Computed values

Q: What does DFT-r2SCAN give for lead substituting for aluminum in rhombohedral Ru2CoCu4Al [R3m] (on 1 of 4 sublattice sites)?
A: The substitution energy is 2.47 eV.